Simulation summary

Si2H6 adspecies on the Si termination of CoSi2(111) by rev-vdW-DF2 (remark: an adsorbed state has a lower form, perhaps behind a barrier) -> Si-H bond length within the adsorbate 1.50 Å, Si-Si bond length within the adsorbate 2.35 Å
SiH3Cl adsorbed on the Si-terminated C54 TiSi2(111) surface by rev-vdW-DF2 (remark: a pose with a barely broken bond is lower; some starts fell apart, so it may be short-lived) -> Si-H bond length within the adsorbate 1.49 Å, Si-Cl bond length within the adsorbate 2.08 Å